Mn₂ZrO₆ (space group P-31m, trigonal), on the lattice of TiMn2O6 by SevenNet-0 (machine-learned potential) (remark: without LO-TO splitting) → highest optical phonon frequency at Γ 731 1/cm